Calculated properties

beta-Si3N4, Si-site Pt (PtSi), net spin 1 μB at charge -3 and 0 μB at charge -4 by HSE06 (remark: an unsure charge correction; such energies were too low in their lab check) => vertical transition energy for radiative electron capture, initial charge state -3 0.31 eV, E_abs for electron photoemission to the conduction band from q = -4 (vertical) 2.57 eV, classical (Franck-Condon) emission energy for radiative hole capture at charge -4 3.20 eV, vertical excitation energy from the VBM to the defect level, initial charge state -3 5.46 eV
monoclinic HfO2, Hf-site W (WHf), net spin 1 μB at charge +1 and 2 μB at charge 0 by HISS (remark: the host also self-traps holes; such values missed their lab check) => classical (Franck-Condon) emission energy for radiative hole capture at charge 0 2.85 eV, vertical excitation energy from the VBM to the defect level, initial charge state +1 4.97 eV
Si, Cl–vacancy complex (Cl_i–V_Si), net spin 1 μB at charge +2 and 0 μB at charge +1 by DD-r²SCAN (remark: may be a broken-symmetry spin state; such values missed their lab check) => vertical transition energy for radiative electron capture, initial charge state +2 0.99 eV, E_abs for electron photoemission to the conduction band from q = +1 (vertical) 1.14 eV, vertical excitation energy from the VBM to the defect level, initial charge state +2 0.16 eV
α-quartz SiO2, O-site P (PO), net spin 1 μB at charge 0 and 0 μB at charge -1 by DD-r²SCAN (remark: such values missed their lab check) => vertical transition energy for radiative electron capture, initial charge state 0 2.81 eV, E_abs for electron photoemission to the conduction band from q = -1 (vertical) 4.86 eV, classical (Franck-Condon) emission energy for radiative hole capture at charge -1 5.72 eV, vertical excitation energy from the VBM to the defect level, initial charge state 0 7.77 eV
GaN, interstitial W (W_i), net spin 1 μB at charge +3 and 2 μB at charge +2, in a metastable form at charge +3 by HSE06 (remark: such energies were too low in their lab check) => vertical transition energy for radiative electron capture, initial charge state +3 1.20 eV, E_abs for electron photoemission to the conduction band from q = +2 (vertical) 2.50 eV, classical (Franck-Condon) emission energy for radiative hole capture at charge +2 0.72 eV, vertical excitation energy from the VBM to the defect level, initial charge state +3 2.01 eV
4H-SiC, vacancy–O complex (VSi–OC), on the hexagonal site of C and the quasi-cubic site of Si, net spin 1 μB at charge -1 and 0 μB at charge -2 by HSE06 (remark: such energies were too low in their lab check) => vertical transition energy for radiative electron capture, initial charge state -1 0.42 eV, E_abs for electron photoemission to the conduction band from q = -2 (vertical) 1.17 eV, classical (Franck-Condon) emission energy for radiative hole capture at charge -2 1.97 eV, vertical excitation energy from the VBM to the defect level, initial charge state -1 2.72 eV
InGaZnO4 (P2/m, #10), Ga-site Hg (HgGa), with its cations ordered, net spin 0 μB at charge +1 and 1 μB at charge 0 by DD-r²SCAN (remark: a lower electronic state was found; such values missed their lab check) => vertical transition energy for radiative electron capture, initial charge state +1 2.42 eV, E_abs for electron photoemission to the conduction band from q = 0 (vertical) 4.04 eV, vertical excitation energy from the VBM to the defect level, initial charge state +1 1.66 eV
corundum (Al2O3), O-site P (PO), net spin 0 μB at charge +7 and 1 μB at charge +6 by r2SCAN (remark: it has rearranged away from the named sites; one charge is never the lowest (negative U); the same atoms are lower as another defect; an unsure charge correction; such energies were too low in their lab check) => vertical transition energy for radiative electron capture, initial charge state +7 3.02 eV, E_abs for electron photoemission to the conduction band from q = +6 (vertical) 6.47 eV, classical (Franck-Condon) emission energy for radiative hole capture at charge +6 0.68 eV, vertical excitation energy from the VBM to the defect level, initial charge state +7 4.13 eV
monoclinic ZrO2 (P21/c), Te on O's site, on the O site with 4 Zr neighbours at a mean 2.21 Å, net spin 0 μB at charge +4 and 1 μB at charge +3 by HISS (remark: it has rearranged away from the named sites; one charge is never the lowest (negative U); an unsure charge correction; such values missed their lab check) => vertical transition energy for radiative electron capture, initial charge state +4 1.04 eV, E_abs for electron photoemission to the conduction band from q = +3 (vertical) 4.14 eV